| Formula | Symmetry | System | Functional | Defect formation enthalpy ΔHf [eV] |
|---|---|---|---|---|
| CdS | R3m | neutral oxygen interstitial (O_i), S-rich limit, 40-atom supercell | MACE-MPA-0 (machine-learned potential) | -0.1 |
| Cd5Zn2Se3Te4 | R3m | neutral zinc monovacancy (VZn) (next to 1 Se and 3 Te), pure-element reservoirs, 42-atom supercell | DFT-PBEsol | 2.5 |